formula & space group & functional & magnetization M [μB per atom] \\
\hline
Sc$_{3}$Se$_{3}$S & P2$_{1}$/m & r²SCAN+rVV10 & 0.00 \\
MoAu3P2 & P21 & r²SCAN+rVV10 & 0.00 \\